{"compound": "pre-reaction complex for the gas-phase abstraction reaction RuCl₂(CO)₃ + SiH₃ → RuCl(CO)₃ + SiH₃Cl", "system": "in the doublet electronic state", "method": "r2SCAN-D4//ωB97X-D3(BJ)", "remark": "not checked against measurements", "ΔH_298 with respect to the isolated reactants [kJ mol⁻¹]": -84.2}
{"compound": "complex formed by MoOCl₄ and Si(OH)(OSiH₃)₃ before they react in the gas phase to yield Mo(OSi(OSiH₃)₃)(OH)Cl₄", "system": "singlet; second reactant: a molecular model of a lone silanol; surface modeled: silica", "method": "r2SCAN-D4//ωB97X-D3(BJ)", "remark": "not checked against measurements", "ΔH_298 with respect to the isolated reactants [kJ mol⁻¹]": -62.5}